Calculated properties

Rb2HgNpBr6 (R-3, rhombohedral)
functional: r2SCAN+rVV10
minimum neptunium–bromine bond distance d_min: 2.76 angstrom
minimum mercury–bromine bond distance d_min: 3.39 angstrom
minimum rubidium–bromine bond distance d_min: 3.51 angstrom